Relaxed structures from a DFT study of interstitial Li at the perfect screw dislocation in SiC (F-43m)

They can include metastable forms and reference structures, such as a clean host or a free molecule. Learned potentials proposed many of the starting structures, and made any amorphous part.

The defect in the dipole's cell (C288LiSi288, charge +1), relaxed in r2SCAN:
577
Lattice="16.3671 -15.1168 1.5399 15.8743 15.1168 -1.5401 0 0 12.3218" pbc="T T T"
Si 23.151 7.877 -0.741
C 10.641 7.187 -0.566
C 21.36 7.275 -0.588
Si 10.642 5.302 -0.517
Si 12.422 7.827 -0.462
Si 19.55 10.425 -0.457
C 14.235 4.706 -0.381
C 19.581 4.758 -0.437
Si 16.008 5.356 -0.376
C 16 7.242 -0.409
Si 17.778 7.89 -0.437
C 12.42 9.713 -0.433
C 17.77 9.778 -0.396
Si 14.194 10.362 -0.363
Si 14.261 2.82 -0.272
C 14.174 12.248 -0.252
Si 15.938 12.907 -0.22
C 10.922 -0.393 0.05
Si 31.346 0.304 0.021
Si 23.09 0.403 0.022
C 15.881 14.794 -0.025
Si 4.423 0.368 0.07
C 19.77 -2.811 0.31
Si 10.876 -2.28 0.298
C 4.373 2.248 0.3
Si 27.708 2.789 0.34
Si 21.541 -2.166 0.369
C 25.924 2.129 0.449
C 9.127 -2.99 0.526
Si 6.147 2.867 0.505
Si 9.095 -4.815 0.605
C 6.143 4.753 0.584
C 23.4 -5.346 0.667
Si 24.056 5.376 0.722
C 7.284 -5.36 0.845
Si 7.937 5.337 0.817
C 7.942 7.227 0.772
C 24.062 7.248 0.751
Si 25.186 -4.748 0.909
C 22.261 4.788 0.926
Si 9.737 7.825 0.928
C 25.166 -2.816 0.983
Si 22.25 2.932 1.011
Si 20.461 7.909 0.991
C 20.46 9.797 1.038
Si 5.421 -2.136 1.147
C 8.27 -0.462 1.123
C 9.804 2.143 1.076
C 11.552 4.682 1.068
Si 13.33 5.324 1.134
Si 18.681 5.384 1.112
C 13.322 7.211 1.096
C 18.679 7.269 1.086
Si 15.1 7.858 1.132
Si 11.518 10.339 1.091
C 3.65 -2.8 1.204
Si 26.958 -2.255 1.211
C 20.493 2.251 1.212
Si 11.575 2.794 1.178
C 16.908 4.735 1.173
C 15.09 9.745 1.169
Si 16.865 10.395 1.171
C 15.163 2.192 1.305
Si 16.926 2.849 1.281
C 16.837 12.281 1.285
C 26.855 -0.373 1.454
C 18.749 -0.294 1.533
Si 9.946 0.265 1.463
Si 15.222 0.306 1.509
Si 28.664 0.28 1.547
Si 20.478 0.359 1.45
C 13.472 -0.352 1.556
C 5.317 -0.257 1.579
Si 1.754 0.338 1.551
Si 13.518 -2.236 1.748
C 15.411 -12.925 1.752
Si 17.179 -12.268 1.775
C 17.083 -2.835 1.768
Si 18.846 -2.179 1.783
C 28.61 2.161 1.82
Si 3.476 2.874 1.843
C 17.155 -10.381 1.881
Si 13.583 -9.79 1.922
Si 18.932 -9.735 1.943
Si 15.349 -7.257 1.922
C 15.336 -5.371 1.884
Si 17.111 -4.722 1.883
C 11.755 -2.888 1.854
C 11.798 -10.437 1.989
C 13.569 -7.904 1.958
C 18.926 -7.847 1.968
C 20.706 -5.319 2.017
Si 11.765 -4.77 1.961
C 22.506 -2.794 2.05
Si 8.18 -2.248 2.012
Si 9.987 -7.277 2.129
Si 20.708 -7.211 2.065
C 9.986 -5.403 2.126
Si 22.497 -4.701 2.146
Si 6.997 0.444 2.108
C 7.053 2.308 2.098
Si 24.981 2.815 2.127
C 24.979 4.702 2.174
Si 23.152 7.889 2.343
Si 6.376 -4.693 2.449
C 8.858 4.696 2.43
C 26.105 -5.41 2.466
C 6.385 -2.793 2.542
Si 23.112 0.448 2.509
C 23.174 2.31 2.5
Si 8.859 2.803 2.496
Si 21.357 5.399 2.51
C 10.636 7.204 2.514
C 21.362 7.279 2.498
Si 24.302 -2.257 2.575
C 19.581 4.761 2.645
Si 10.644 5.313 2.563
Si 12.42 7.833 2.617
Si 17.776 7.888 2.644
C 12.412 9.721 2.645
Si 19.548 10.419 2.624
C 27.875 -2.89 2.735
C 14.231 4.701 2.7
Si 16.006 5.353 2.705
C 15.999 7.239 2.672
C 17.769 9.774 2.684
Si 14.19 10.366 2.717
Si 2.729 -2.177 2.809
Si 29.642 -2.239 2.843
C 12.48 2.159 2.782
C 17.828 2.225 2.84
Si 14.253 2.813 2.809
Si 19.59 2.879 2.751
C 14.165 12.254 2.828
Si 15.932 12.909 2.862
C 29.596 -0.353 3.035
C 21.435 -0.257 3.014
Si 12.532 0.278 3.046
Si 17.865 0.338 3.038
C 10.73 -0.376 3.135
C 2.631 -0.294 3.059
C 16.123 -0.322 3.076
Si 26.073 0.267 3.127
Si 31.35 0.306 3.083
Si 4.366 0.358 3.143
C 15.869 14.795 3.059
C 18.077 -12.893 3.293
Si 14.51 -12.301 3.329
C 14.419 -2.867 3.304
Si 16.179 -2.208 3.272
C 14.48 -10.413 3.437
Si 16.258 -9.762 3.431
C 18.016 -5.339 3.45
Si 14.439 -4.751 3.416
C 19.769 -2.801 3.389
Si 10.833 -2.251 3.378
Si 21.539 -2.143 3.445
C 4.371 2.249 3.381
Si 27.703 2.798 3.423
C 19.828 -10.359 3.49
C 16.246 -7.875 3.463
Si 12.672 -7.283 3.517
Si 18.026 -7.228 3.492
C 12.666 -5.4 3.486
Si 19.795 -4.696 3.511
C 24.396 -0.465 3.464
C 25.928 2.144 3.532
Si 10.898 -9.801 3.577
Si 21.608 -9.729 3.629
C 10.89 -7.923 3.621
C 21.607 -7.847 3.638
C 9.045 -2.819 3.602
Si 6.136 2.922 3.596
C 23.405 -5.365 3.748
Si 9.064 -4.739 3.683
C 6.138 4.782 3.672
Si 23.399 -7.252 3.797
Si 24.056 5.347 3.786
C 24.061 7.232 3.823
C 7.278 -5.341 3.929
Si 7.941 5.342 3.899
C 7.943 7.23 3.855
Si 25.215 -4.824 3.986
C 22.262 4.757 4.013
Si 9.737 7.824 4.027
C 25.248 -2.994 4.061
Si 22.258 2.876 4.09
C 11.545 4.673 4.148
Si 20.456 7.906 4.074
C 20.452 9.789 4.121
Si 5.423 -2.158 4.226
C 9.784 2.116 4.178
Si 13.327 5.32 4.214
Si 18.679 5.383 4.193
C 13.32 7.209 4.174
C 18.676 7.267 4.167
Si 15.099 7.858 4.211
C 15.09 9.745 4.247
Si 11.518 10.333 4.183
Si 16.866 10.396 4.25
C 3.649 -2.812 4.282
Si 27 -2.286 4.291
C 20.49 2.249 4.293
Si 11.564 2.779 4.266
C 16.907 4.735 4.254
C 15.162 2.192 4.383
Si 16.925 2.849 4.359
C 16.84 12.284 4.362
C 27.046 -0.395 4.539
Si 20.524 0.368 4.513
C 13.468 -0.356 4.605
C 5.259 -0.292 4.636
C 18.771 -0.288 4.606
Si 1.752 0.338 4.642
Si 15.216 0.304 4.571
Si 28.743 0.276 4.629
Si 6.979 0.416 4.624
Si 9.9 0.24 4.721
C 15.413 -12.925 4.831
Si 13.512 -2.241 4.816
Si 17.18 -12.269 4.854
C 11.749 -2.896 4.911
C 17.084 -2.833 4.851
Si 18.848 -2.173 4.863
C 28.621 2.16 4.896
Si 3.475 2.873 4.927
C 17.155 -10.383 4.961
Si 13.581 -9.789 5.004
Si 18.931 -9.738 5.023
C 13.569 -7.903 5.041
C 18.924 -7.852 5.049
Si 15.348 -7.256 5.004
C 15.337 -5.37 4.967
Si 11.762 -4.777 5.029
Si 17.112 -4.721 4.964
C 11.8 -10.433 5.073
Si 20.706 -7.219 5.144
C 20.699 -5.331 5.094
C 22.486 -2.827 5.107
C 24.384 -0.478 5.131
Si 9.982 -7.286 5.189
C 9.981 -5.409 5.174
Si 22.486 -4.718 5.217
C 7.042 2.239 5.157
Si 24.961 2.8 5.185
Si 8.173 -2.301 5.27
C 24.968 4.691 5.253
Si 23.151 7.872 5.42
Si 6.365 -4.707 5.538
Si 24.293 -2.311 5.477
C 8.849 4.688 5.509
C 26.104 -5.412 5.577
C 6.366 -2.821 5.646
C 8.263 -0.472 5.61
C 23.16 2.239 5.595
Si 8.838 2.795 5.574
Si 10.642 5.302 5.644
Si 21.356 5.394 5.58
C 10.641 7.186 5.594
C 21.359 7.272 5.576
C 19.579 4.758 5.725
Si 12.422 7.826 5.699
Si 17.777 7.89 5.724
C 12.419 9.712 5.727
Si 19.549 10.425 5.704
C 27.874 -2.899 5.838
Si 19.587 2.875 5.827
C 14.235 4.706 5.78
Si 16.008 5.356 5.785
C 15.999 7.242 5.753
C 17.769 9.778 5.766
Si 14.193 10.362 5.797
Si 2.734 -2.171 5.889
Si 29.64 -2.244 5.935
C 12.498 2.162 5.863
C 17.824 2.223 5.92
Si 14.26 2.82 5.889
C 14.174 12.248 5.908
Si 15.938 12.907 5.941
Si 26.026 0.238 6.022
C 29.597 -0.357 6.145
C 2.661 -0.288 6.143
C 21.363 -0.296 6.103
Si 12.615 0.277 6.124
Si 17.857 0.337 6.107
Si 23.078 0.412 6.067
C 15.881 14.793 6.135
C 10.922 -0.394 6.211
C 16.106 -0.322 6.153
Si 31.347 0.304 6.18
Si 4.423 0.367 6.231
C 18.074 -12.893 6.375
Si 14.513 -12.297 6.408
C 14.408 -2.863 6.384
Si 16.172 -2.209 6.351
C 14.482 -10.412 6.517
Si 16.258 -9.762 6.511
C 16.246 -7.876 6.543
C 18.014 -5.344 6.53
Si 14.433 -4.75 6.496
C 19.766 -2.814 6.47
Si 10.876 -2.282 6.459
Si 21.535 -2.168 6.521
C 4.373 2.247 6.461
Si 27.691 2.781 6.49
C 19.828 -10.358 6.572
Si 12.666 -7.281 6.597
Si 18.025 -7.231 6.572
C 12.656 -5.396 6.567
Si 19.793 -4.704 6.591
C 25.905 2.113 6.581
Si 10.888 -9.803 6.655
Si 21.607 -9.723 6.72
C 10.88 -7.915 6.701
C 21.608 -7.84 6.723
C 9.127 -2.991 6.687
Si 6.147 2.866 6.667
C 6.142 4.753 6.745
C 23.401 -5.35 6.827
Si 9.094 -4.818 6.766
Si 23.402 -7.245 6.879
Si 24.06 5.347 6.862
C 7.942 7.226 6.934
C 24.063 7.23 6.906
C 7.283 -5.363 7.007
Si 7.937 5.336 6.978
Si 25.187 -4.756 7.068
C 25.17 -2.828 7.142
C 22.26 4.773 7.089
Si 9.737 7.823 7.09
C 9.804 2.143 7.237
Si 22.251 2.912 7.161
C 11.551 4.682 7.229
C 18.679 7.268 7.247
Si 20.461 7.908 7.151
C 20.459 9.797 7.199
Si 5.421 -2.137 7.308
C 8.27 -0.463 7.284
Si 11.574 2.793 7.34
C 16.908 4.735 7.335
Si 13.33 5.324 7.295
Si 18.681 5.383 7.273
C 13.321 7.211 7.257
Si 15.099 7.858 7.293
C 15.09 9.745 7.33
Si 11.519 10.336 7.253
Si 16.865 10.395 7.332
C 3.649 -2.801 7.365
Si 26.962 -2.265 7.368
C 20.489 2.245 7.373
Si 16.926 2.848 7.442
C 16.837 12.281 7.446
C 15.163 2.192 7.467
C 26.865 -0.385 7.601
Si 9.947 0.265 7.624
Si 20.46 0.353 7.595
C 13.471 -0.353 7.718
C 5.317 -0.257 7.74
C 18.737 -0.299 7.689
Si 1.754 0.337 7.712
Si 15.221 0.305 7.671
Si 28.67 0.277 7.702
C 15.41 -12.925 7.914
Si 17.178 -12.268 7.936
C 17.079 -2.838 7.928
Si 13.516 -2.238 7.909
Si 18.841 -2.183 7.942
C 17.154 -10.382 8.042
C 15.334 -5.374 8.045
Si 17.108 -4.725 8.043
C 11.753 -2.89 8.015
C 28.597 2.158 7.978
Si 3.476 2.873 8.004
C 11.791 -10.445 8.148
Si 13.576 -9.795 8.081
Si 18.931 -9.737 8.104
C 13.565 -7.909 8.119
C 18.925 -7.849 8.129
Si 15.345 -7.26 8.082
Si 11.763 -4.774 8.121
Si 20.707 -7.213 8.226
C 20.704 -5.322 8.177
C 22.506 -2.802 8.209
Si 8.18 -2.249 8.173
Si 24.988 2.804 8.245
Si 9.984 -7.286 8.286
C 9.984 -5.409 8.286
Si 22.496 -4.708 8.305
Si 6.997 0.444 8.269
C 7.053 2.307 8.259
C 24.976 4.689 8.332
Si 23.069 0.356 8.508
Si 23.154 7.883 8.497
C 26.105 -5.412 8.628
Si 6.376 -4.694 8.609
C 8.858 4.696 8.591
C 6.385 -2.794 8.703
Si 24.303 -2.286 8.725
C 23.172 2.255 8.657
Si 8.859 2.803 8.657
Si 10.644 5.313 8.724
Si 21.358 5.397 8.663
C 10.636 7.204 8.676
C 21.363 7.276 8.657
C 19.583 4.758 8.806
C 15.999 7.239 8.833
Si 12.42 7.833 8.779
Si 17.776 7.888 8.804
C 12.412 9.721 8.808
C 17.769 9.774 8.845
Si 19.548 10.419 8.784
C 27.876 -2.893 8.897
C 12.48 2.158 8.943
Si 19.588 2.876 8.909
C 14.231 4.701 8.861
Si 16.006 5.353 8.866
Si 14.189 10.366 8.878
Si 2.729 -2.177 8.97
Si 29.643 -2.241 9.004
C 17.828 2.223 9.002
Si 14.253 2.813 8.971
C 14.165 12.254 8.99
Si 15.932 12.909 9.023
C 29.596 -0.354 9.195
C 2.63 -0.294 9.22
C 16.124 -0.324 9.239
C 21.422 -0.278 9.155
Si 12.532 0.277 9.207
Si 17.867 0.336 9.201
Si 31.351 0.305 9.243
C 15.868 14.795 9.22
C 10.73 -0.377 9.296
Si 26.109 0.23 9.259
Si 4.366 0.358 9.304
Si 16.179 -2.21 9.434
C 18.076 -12.893 9.454
Si 14.504 -12.302 9.488
C 14.418 -2.868 9.465
C 19.764 -2.808 9.549
Si 10.833 -2.252 9.539
C 4.371 2.249 9.542
C 14.476 -10.415 9.597
Si 16.255 -9.764 9.591
C 16.244 -7.877 9.623
C 12.665 -5.402 9.647
C 18.013 -5.342 9.61
Si 14.438 -4.753 9.577
Si 21.532 -2.155 9.602
C 24.397 -0.494 9.552
Si 27.699 2.793 9.586
C 19.827 -10.36 9.651
Si 10.895 -9.807 9.734
Si 12.67 -7.285 9.677
Si 18.024 -7.231 9.652
Si 19.793 -4.7 9.672
C 25.915 2.139 9.689
Si 21.608 -9.73 9.791
C 10.888 -7.928 9.782
C 21.607 -7.848 9.799
Si 9.064 -4.741 9.842
C 9.045 -2.82 9.763
Si 6.136 2.922 9.757
C 6.138 4.782 9.833
C 23.404 -5.366 9.909
Si 24.058 5.354 9.938
Si 23.399 -7.253 9.958
C 7.943 7.231 10.017
C 24.063 7.234 9.981
C 7.279 -5.345 10.087
Si 25.216 -4.828 10.15
Si 7.941 5.343 10.06
C 25.248 -2.995 10.224
Li 24.1 1.287 10.246
Si 22.235 2.893 10.249
C 22.267 4.76 10.169
Si 9.737 7.824 10.189
Si 20.457 7.906 10.232
C 9.784 2.116 10.339
C 11.546 4.673 10.309
C 13.32 7.209 10.335
C 18.677 7.266 10.328
C 20.453 9.79 10.281
Si 11.518 10.333 10.347
C 3.649 -2.811 10.443
Si 5.423 -2.158 10.386
Si 11.564 2.779 10.427
C 16.908 4.734 10.415
Si 13.327 5.32 10.375
Si 18.68 5.382 10.354
Si 15.099 7.858 10.372
C 15.09 9.745 10.408
Si 16.867 10.397 10.411
Si 27.003 -2.295 10.455
C 15.163 2.192 10.544
C 20.491 2.245 10.456
Si 16.926 2.849 10.521
C 16.84 12.284 10.524
C 27.047 -0.4 10.7
Si 15.218 0.304 10.733
Si 20.542 0.362 10.675
C 13.47 -0.355 10.766
C 5.259 -0.292 10.796
C 18.783 -0.289 10.768
Si 1.751 0.338 10.803
Si 28.747 0.274 10.791
Si 6.979 0.416 10.785
Si 9.9 0.24 10.882
C 15.41 -12.925 10.99
Si 17.179 -12.269 11.014
C 17.086 -2.832 11.012
Si 13.513 -2.24 10.978
Si 18.85 -2.175 11.025
C 17.154 -10.383 11.122
C 15.337 -5.37 11.128
Si 17.112 -4.721 11.125
C 11.75 -2.895 11.072
C 28.619 2.159 11.059
Si 3.475 2.874 11.087
C 11.794 -10.435 11.235
Si 13.58 -9.79 11.164
Si 18.931 -9.738 11.183
C 13.568 -7.904 11.202
C 18.923 -7.852 11.209
Si 15.348 -7.257 11.164
Si 11.763 -4.776 11.189
Si 9.984 -7.283 11.348
Si 20.706 -7.219 11.305
C 9.982 -5.407 11.334
C 20.699 -5.33 11.255
C 22.486 -2.822 11.268
C 24.38 -0.468 11.314
C 7.042 2.239 11.318
Si 22.486 -4.717 11.379
Si 8.174 -2.301 11.43
Si 25.002 2.918 11.448
C 24.976 4.754 11.431
Si 24.291 -2.308 11.638
C 26.104 -5.41 11.741
Si 6.366 -4.707 11.697
Si 8.838 2.795 11.735
C 8.849 4.689 11.67
Si 21.355 5.401 11.741
C 6.366 -2.822 11.805
C 8.263 -0.472 11.77
C 23.18 2.256 11.761
C 27.873 -2.899 12.003
Si 2.734 -2.171 12.049
C 12.498 2.162 12.024
Si 19.587 2.875 11.992
Si 29.639 -2.244 12.098
C 17.826 2.223 12.082
Si 26.039 0.248 12.194
C 29.594 -0.357 12.309
C 2.66 -0.288 12.304
C 16.113 -0.321 12.314
C 21.378 -0.29 12.279
Si 12.616 0.278 12.285
Si 17.868 0.337 12.27
C 18.074 -12.893 12.535
C 14.41 -2.861 12.545
Si 16.175 -2.207 12.512
Si 14.514 -12.297 12.569
C 14.482 -10.411 12.677
C 19.828 -10.357 12.733
Si 16.259 -9.762 12.671
C 16.247 -7.876 12.704
Si 18.026 -7.23 12.733
C 12.66 -5.391 12.728
C 18.016 -5.342 12.691
Si 14.436 -4.747 12.657
Si 10.906 -9.778 12.82
Si 12.672 -7.273 12.758
Si 19.794 -4.702 12.752
Si 21.607 -9.721 12.881
C 10.887 -7.9 12.863
C 21.608 -7.839 12.884
Si 23.402 -7.242 13.041
